## corundum (Al2O3), Ge_Al-Ge_Al complex, q = -1, S = 1/2, approximately C1 symmetry
DD-PBE0 on HSE06 geometries results
remark: this charge is never the stable one
spin population summed over all Al atoms: 0.01 electrons
spin population summed over all Ge atoms: 0.41 electrons
spin population summed over all O atoms: 0.58 electrons

## wurtzite AlN [P63mc], O_N-C_N complex, charge state -1, total spin 1/2, point group approx. Cs
DD-PBE0 on HSE06 geometries results
remark: this charge is never the stable one
spin population summed over all Al atoms: 0.60 electrons
spin population summed over all C atoms: 0.00 electrons
spin population summed over all N atoms: 0.29 electrons
spin population summed over all O atoms: 0.10 electrons